Computed values

At the r²SCAN level, brittle cleavage parallel to the (101̄0) crystallographic plane of IrAl₃ (space group P6₃/mmc) (Na₃As-type) (remark: this method missed its lab check; leaves out plastic flow and lattice trapping) shows a Griffith mode-I fracture toughness (lowest over the crack front's directions) of 0.58 MPa m^0.5 and a Griffith mode-I fracture toughness (highest over the crack front's directions) of 0.75 MPa m^0.5.

According to r²SCAN, brittle cleavage parallel to the (110) crystallographic plane of CoAl (cobalt monoaluminide) (space group Pm3̄m) (remark: this method missed its lab check; leaves out plastic flow and lattice trapping) has a Griffith mode-I fracture toughness (lowest over the crack front's directions) of 1.29 MPa m^0.5 and a Griffith mode-I fracture toughness (highest over the crack front's directions) of 1.35 MPa m^0.5.

At the r²SCAN level, brittle cleavage parallel to the (210) crystallographic plane of TiC (titanium monocarbide) (space group Fm3̄m) (remark: this method missed its lab check; may depend on the slab's thickness; leaves out plastic flow and lattice trapping) shows a Griffith mode-I fracture toughness of 1.62 MPa m^0.5.